Within r²SCAN, Y$_{2}$SrS$_{3}$ (P-3m1, trigonal) (P3m1 chemical order, 17% hetero-pairs) is found to have a density ρ of 4.367 g/cm^3, a nearest-neighbor distance averaged over all atoms of 2.819 angstrom, a cell parameter a of 4.014 angstrom and a c lattice constant of 19.70 angstrom. LaKBr$_{4}$ (P4/mmm, tetragonal) was studied in PET-MAD-S 1.6 (machine-learned potential), where its G$_{VRH}$ equals 12.25 GPa, its Hill-averaged Young's modulus equals 31.83 GPa, its c$_{11}$ equals 51.51 GPa, its c$_{12}$ equals 30.42 GPa, its c$_{13}$ equals 10.62 GPa and its c$_{33}$ equals 39.57 GPa. Sr$_{3}$N$_{2}$ (C2/m, monoclinic) (ε_[100] = -3%, uniaxial) was studied in r²SCAN, where its cell parameter a equals 15.46 angstrom, its b-axis lattice constant equals 4.121 angstrom, its c lattice constant equals 10.18 angstrom, its density ρ equals 4.539 g/cm^3, its nearest-neighbor distance averaged over all atoms equals 2.536 angstrom and its minimum first-shell coordination distance d$_{min}$ of N equals 2.457 angstrom. Within r²SCAN+rVV10, InPt$_{4}$La (Cmmm, orthorhombic) is found to have a volume of 19.4 Å3/atom.